DFT results

## beta-Ga2O3 (C2/m), Ti on Ga's site next to interstitial O, charge 0, spin 1/2, on the Ga site with 6 O at a mean 2.00 Å, about C1 symmetry, nucleus: Ga with 6 O at 1.88 to 2.14 Å, 3.35 Å from the atom with the most spin
DD-PBE0 on HSE06 geometries results
remark: this charge is never the stable one; the isotropic part lacks core polarization
isotropic hyperfine parameter a(⁶⁹Ga): -30.2 MHz
dipolar hyperfine coupling T(⁶⁹Ga) (A∥ = A$_{iso}$ + 2T): 1.29 MHz

## wurtzite GaN (P63mc), Zn on Ga's site next to interstitial F, charge -1, spin 1/2, about Cs symmetry, nucleus: Ga with 4 N at 1.89 to 1.96 Å, 1.89 Å from the atom with the most spin
HSE06 results
remark: the isotropic part lacks core polarization
isotropic hyperfine parameter a(⁶⁹Ga): -103 MHz
dipolar hyperfine coupling T(⁶⁹Ga) (A∥ = A$_{iso}$ + 2T): 2.56 MHz